Calculated properties

Calculations on randomly placed interstitial F atoms in cubic Al3Sc [Pm-3m] (5.8 per 100 lattice sites) with PBEsol (remark: the interstitials may not be on their most stable site) yield a ρ of 3.06 g/cm^3 and a ΔV/V_0 vs. the defect-free crystal with equal site count (uncertainty ≥ 0.5 percentage points) of 4.4 %.
Calculations on randomly placed Re atoms on Mo sites in cubic Mo [Im-3m] (25.0 per 100 lattice sites) with PBEsol yield a ρ of 13.1 g/cm^3 and a ΔV/V_0 vs. the defect-free crystal with equal site count (uncertainty ≥ 0.5 percentage points) of -1.0 %.
With PBEsol, we obtain for randomly placed Ir atoms on Al sites in Al [Fm-3m] (2.9 per 100 lattice sites) a ρ of 3.31 g/cm^3 and a ΔV/V_0 vs. the defect-free crystal with equal site count (uncertainty ≥ 0.5 percentage points) of -1.7 %.
With r2SCAN+rVV10, we obtain for Pca2₁ HfO2 with 12.5% Sc on cation sites, compensated by vacancies on 3.12% of O sites ((001) film at 0% biaxial strain, one quasi-random Hf28Sc4O62 cell) a mass density of 9.678 g/cm^3 and an effective frequency of the polar phonons of 303 1/cm.
With PBEsol, we obtain for non-crystalline Ru36W24N40 (melt-quenched) (remark: a learned potential made the glass) a mass density of 11.9 g/cm^3.
Calculations on amorphous Ti36Al54O10 (melt-quenched) with PBEsol (remark: a learned potential made the glass) yield a mass density of 3.59 g/cm^3.
With r2SCAN+rVV10, we obtain for polar orthorhombic ZrO2 (space group Pca2_1) with 3.12% of the cations replaced by Y and 1.56% of the anions replaced by Cl (stress-free, one quasi-random Zr31YO63Cl cell) a mass density of 5.982 g/cm^3 and an effective frequency of the polar phonons of 301 1/cm.
Calculations on solid Zr(C11H19O2)4 (C11H19O2 has SMILES CC(C)C(=O)C=C([O-])CC(C)(C)C) (molecular crystal, space group C2/c, 2 formula units per primitive cell, hypothetical packing copied from the Hf analogue) with rev-vdW-DF2 yield a ρ of 1.206 g/cm^3, a length of the crystallographic unique axis of 17.296 Å and a frequency of the lowest optical mode at the Γ point of 24 1/cm.